At the r2SCAN level, WSi2 (I4/mmm) (C11b structure, in shear on (110) along [1-11], other stresses relaxed) shows a length of the most stretched W–Si bond at 0% shear strain of 2.610 angstrom, a length of the most stretched W–Si bond at 1.4% shear strain of 2.622 angstrom, a length of the most stretched W–Si bond at 3.5% shear strain of 2.641 angstrom, a length of the most stretched W–Si bond at 7% shear strain of 2.677 angstrom, a length of the most stretched W–Si bond at 10.5% shear strain of 2.720 angstrom and a length of the most stretched W–Si bond at 14% shear strain of 2.769 angstrom.